Calculated properties

When Sc4AuAg2Cd [R-3m] is calculated with HSE06, the formation energy is -0.46 eV atom⁻¹.
When MgCdTe2 [R3m] is calculated with r²SCAN, the formation energy is -0.81 eV atom⁻¹.
When Mg2PbHg4S7 [R3m] is calculated with r²SCAN, the formation energy is -0.62 eV atom⁻¹.
When NaPbCoH6 [Cm] is calculated with RPA@r²SCAN (remark: doubtful: it includes the strain energy of another functional's geometry), the formation energy is 0.08 eV atom⁻¹.